First-principles data

Calculations on SnPt$_{2}$Ca$_{5}$ (#140) with r2SCAN yield a resistivity times mean free path along worst axis of 38.9 ×10⁻¹⁶ Ω m².
Calculations on In$_{2}$Pt$_{9}$La (#166) with r2SCAN yield a resistivity times mean free path along worst axis of 26.3 ×10⁻¹⁶ Ω m².
With r2SCAN, we obtain for Pt$_{2}$Rh$_{5}$W (#139) a resistivity times mean free path along worst axis of 14.3 ×10⁻¹⁶ Ω m².
Calculations on Mn3Rh4Ge (I4/mmm) with r2SCAN yield a resistivity times mean free path along worst axis of 16.4 ×10⁻¹⁶ Ω m² and a spin polarisation of current of 29 %.